pseudocubic Si3P4 (P-43m) (+0.75% biaxial strain in the (110) plane) was studied in PBE0-1/3, where its calculated lowest direct bandgap equals 2.192 eV.

Within r²SCAN, K2CdSiSe4 (No. 82) is found to have an enthalpy of formation of -1.02 eV per atom.

Ti4IrZn3 (No. 123) (on the lattice of Sc4IrZn3) was studied in HSE06, where its calculated energy gap equals 0.00 eV.

RbAuC2 (No. 123) (-3% uniaxial strain along [001]) was studied in PET-OMat-S+D3(BJ) (machine-learned potential), where its volume equals 25.5 A^3/atom.

Within r²SCAN, LaLu3N2Se2F2 (Cm) (+0.5% biaxial strain in the (010) plane) is found to have a static εr of 14.8.

Cd2Fe3Si (R-3m) (+1.6% biaxial strain in the (0001) plane) was studied in mBEEF, where its near-Fermi-level density of states (DOS, window half-width ≈ 0.2 eV) equals 0.455 states/eV per atom, its DOS spin polarization near EF equals -31.66 %, its maximum atom-resolved spin moment equals 2.606 μ_B and its mean biaxial stress (tension positive) equals 3.110 GPa.

MgZr3N (No. 47) (at 4 GPa) was studied in r²SCAN, where its frequency of the lowest Γ-point optical mode (negative values denote imaginary frequencies) equals 135.7 cm^-1.

Within PET-OMAD-S (machine-learned potential), Y2HfN3 (No. 164) is found to have a frequency of the lowest Γ-point optical mode (negative values denote imaginary frequencies) of 109.7 cm^-1.